{"formula": "LiPbTiF6", "sg": "Cc", "xc": "r2SCAN+U shifted to the HSE06 gap", "zero-frequency electronic refractive index": 1.59, "electronic contribution to the dielectric constant": 2.54, "589 nm refractive index": 1.61, "Δn (long-wavelength limit)": 0.013, "refractive-index anisotropy at 589 nm": 0.014, "Abbe's number": 44}
{"formula": "InPdSc", "sg": "P-62m", "xc": "r2SCAN meta-GGA", "C_abs/V of a small sphere in water (400–700 nm) [μm²/μm³]": 17, "C_abs/V of a small sphere in water (700–1350 nm) [μm²/μm³]": 4.4}
{"formula": "CdHgMg2S4", "sg": "I-42m", "xc": "r2SCAN meta-GGA", "main component Vzz of the EFG tensor at S [×10²¹ V/m²]": 4.82, "quadrupole asymmetry parameter for sulfur": 0.83, "S quadrupolar coupling magnitude [MHz]": 8.09, "highest NQR transition frequency for S [MHz]": 4.48}
{"formula": "CdClF", "sg": "R-3m", "xc": "r2SCAN+rVV10 shifted to the HSE06 gap", "ordinary-ray index of refraction at a wavelength of 589 nm": 1.80, "c-axis refractive index at 589 nm": 1.76}